DFT results

tetragonal Bi₂Cu₂ScO₄Se₂ in #139 / r2SCAN+rVV10 / electrons per atom (filled shells, Bi 6s): 1.7 / band centre from the Fermi level (filled shells, Bi 6s): -9.46 eV / electrons per atom (filled shells, Bi 6p): 1.5 / band centre from the Fermi level (filled shells, Bi 6p): -4.72 eV / electrons per atom (filled shells, Cu 3d): 9.7 / band centre from the Fermi level (filled shells, Cu 3d): -2.56 eV
Y4ScPd5 in P4/mmm / r2SCAN / electrons per atom (filled shells, Y 4d): 2.0 / band centre from the Fermi level (filled shells, Y 4d): -2.48 eV / electrons per atom (filled shells, Sc 3d): 1.7 / band centre from the Fermi level (filled shells, Sc 3d): -2.32 eV / electrons per atom (filled shells, Pd 4d): 9.3 / band centre from the Fermi level (filled shells, Pd 4d): -3.48 eV
monoclinic CsAsSe₃ in #4 / r2SCAN+rVV10 / electrons per atom (filled shells, Cs 5p): 6.0 / band centre from the valence band top (filled shells, Cs 5p): -7.81 eV / electrons per atom (filled shells, As 4s): 1.8 / band centre from the valence band top (filled shells, As 4s): -10.38 eV / electrons per atom (filled shells, As 4p): 3.0 / electrons per atom (filled shells, Se 4p): 4.4
SrLa2SnC in P4/mmm / r2SCAN / electrons per atom (filled shells, La 5d): 2.0 / electrons per atom (filled shells, La 4f): 0.2 / band centre from the Fermi level (filled shells, La 4f): -1.10 eV / electrons per atom (filled shells, Sn 5s): 1.5 / band centre from the Fermi level (filled shells, Sn 5s): -6.68 eV / electrons per atom (filled shells, Sn 5p): 3.5
BaSr2Si3O9 in P-1 / r2SCAN / electrons per atom (filled shells, Ba 5p): 5.9 / band centre from the valence band top (filled shells, Ba 5p): -10.55 eV / electrons per atom (filled shells, Si 3p): 0.9 / band centre from the valence band top (filled shells, Si 3p): -4.04 eV / electrons per atom (filled shells, O 2p): 5.2 / band centre from the valence band top (filled shells, O 2p): -2.25 eV
monoclinic CuMoO₄ in #13 / r2SCAN+U / electrons per atom (filled shells, Cu 3d): 9.1 / band centre from the valence band top (filled shells, Cu 3d): -3.49 eV / electrons per atom (filled shells, Mo 4d): 3.3 / band centre from the valence band top (filled shells, Mo 4d): -4.41 eV / electrons per atom (filled shells, O 2p): 4.9 / band centre from the valence band top (filled shells, O 2p): -2.90 eV
monoclinic SrLaIn₂ in #11 / r2SCAN / electrons per atom (filled shells, La 5d): 2.0 / band centre from the Fermi level (filled shells, La 5d): -1.42 eV / electrons per atom (filled shells, La 4f): 0.1 / band centre from the Fermi level (filled shells, La 4f): -0.82 eV / electrons per atom (filled shells, In 5s): 1.3 / band centre from the Fermi level (filled shells, In 5s): -5.19 eV
monoclinic K₂Ag₂PuTe₄ in #12 / r2SCAN+rVV10 / electrons per atom (filled shells, K 3p): 6.0 / band centre from the valence band top (filled shells, K 3p): -14.15 eV / electrons per atom (filled shells, Ag 4d): 9.9 / band centre from the valence band top (filled shells, Ag 4d): -4.11 eV / electrons per atom (filled shells, Pu 6d): 2.4 / electrons per atom (filled shells, Pu 5f): 5.3